A15 Mo3Ge (space group #223), substitutional Nb impurity at the Mo site, 1 in 24 / HSE06 hybrid DFT / DOS near EF (about ±0.4 eV) 0.397 states/eV per atom
VW5Mo6 (space group #71) / HSEsol / DOS near EF (about ±0.4 eV) 0.363 states/eV per atom
C15 NbCo2 (space group #227) / rSCAN / DOS near EF (about ±0.4 eV) 1.457 states/eV per atom
IrNi3Ge2 (space group #26) / DFT (PBEsol) / DOS near EF (about ±0.4 eV) 0.429 states/eV per atom